Calculated properties

formula & symmetry & case & method & electron work function [eV] \\
\hline
ScCuGa5 & P4/mmm & (111) surface & DFT-r2SCAN & 4.20 \\
(0001) Pd3 Se4 surface & R$\bar{3}$m, No. 166 & - & DFT-r2SCAN & 5.98 \\
Ba2PtSb2 & C2/m & (20-1) surface & r2SCAN+rVV10 & 3.20 \\
(310) Ca1 Pd4 Sn2 surface & P4$_2$/mnm, No. 136 & - & DFT-r2SCAN & 3.74 \\
(10$\bar{1}$0) Ca1 Rh2 Si1 surface & P6$_3$/mmc, No. 194 & - & DFT-r2SCAN & 3.57 \\
Sc4AsS2 & Cmcm & (130) surface & r2SCAN+rVV10 & 3.19 \\
(111) Ge3 Pd1 Sr2 surface & Fmmm, No. 69 & - & DFT-r2SCAN & 3.45 \\
(100) Cu1 Pd2 Ti1 surface & Pmmn, No. 59 & - & DFT-r2SCAN & 4.54 \\
(102) As1 La1 Ni2 Sb1 surface & P4/nmm, No. 129 & NM calculation & DFT-r2SCAN & 3.93 \\
(210) P1 Pt1 Sc1 surface & Pnma, No. 62 & - & DFT-r2SCAN & 3.96 \\
(001) Ge2 Mg2 Rh1 surface & C2/m, No. 12 & - & DFT-r2SCAN & 4.29 \\
(103) Pd1 Ti4 Zn1 surface & P4/mmm, No. 123 & - & DFT-r2SCAN & 4.28 \\